We ran GGA-PBEsol on the point defect B_N (next to 6 W) in V2W3C2N3 [No. 156] (sublattice concentration 1/12) and found that its substitution energy is 0.45 eV.
We ran PET-MAD-S 1.6 (machine-learned potential) on the point defect Cu_Mg (site 1 of 2) in Mg3HfZr12 [No. 123] (sublattice concentration 1/6) and found that its substitution energy is -0.17 eV.
When the point defect Cd_Ga (next to 1 Au and 4 Te) in AuGaTe2 [No. 1] (sublattice concentration 1/8) is calculated with r²SCAN+D3(BJ)-ATM, the substitution energy is 0.13 eV.
We ran HSE on the point defect Ga_Al in W3Mo3Al2 [No. 155] (sublattice concentration 1/8) and found that its substitution energy is 0.33 eV.
When the point defect Nb_Cr in VMo2CrO6 [No. 146] (sublattice concentration 1/4) is calculated with r²SCAN (remark: doubtful: it includes the strain energy of another functional's geometry), the substitution energy is -0.86 eV.
We ran GGA-PBEsol on the point defect Mg_Bi in HfZrBi [No. 62] (sublattice concentration 1/8) and found that its substitution energy is 1.85 eV.
When the point defect Mg_Ag in Pd4AgZn5 [No. 123] (sublattice concentration 1/4) is calculated with DFT-LDA (remark: doubtful: it includes the strain energy of another functional's geometry), the substitution energy is 0.03 eV.
When a vanadium substitutional in aluminum [No. 139] (sublattice concentration 1/36) is calculated with r²SCAN, the substitution energy is -0.60 eV.
We ran HSE on the point defect In_Zr (12-fold site) in Zr5Te4 [No. 87] (sublattice concentration 1/15) and found that its substitution energy is 0.91 eV.
When the point defect Sn_In in InGa3Al2As6 [No. 1] (sublattice concentration 1/4) is calculated with r²SCAN+D3(BJ) (remark: doubtful), the substitution energy is 1.24 eV.
We ran DFT-LDA on the point defect C_P in Al2PBi [No. 122] (sublattice concentration 1/8) (remark: doubtful: it includes the strain energy of another functional's geometry) and found that its substitution energy is 2.04 eV.
We ran GGA-PBEsol on Cd substituting for Ga (site 3 of 3) in ScCu4Ga3O8 [P2/m] (1 in 6) and found that its substitution energy is 2.92 eV.
When the point defect Ni_Pd (next to 6 Pd and 8 Sc) in Sc4RhPd3 [No. 123] (sublattice concentration 1/12) is calculated with r²SCAN+rVV10, the substitution energy is 0.91 eV.
When the point defect Sn_In in InSiTe3 [No. 162] (sublattice concentration 1/6) is calculated with optB88-vdW (remark: doubtful: it includes the strain energy of another functional's geometry), the substitution energy is 0.31 eV.
We ran HSE on the point defect Se_P in Rh4SiP [No. 166] (sublattice concentration 1/4) and found that its substitution energy is 1.75 eV.
When the point defect Au_Fe in tetragonal diiron boride (sublattice concentration 1/16) is calculated with r²SCAN, the substitution energy is 2.04 eV.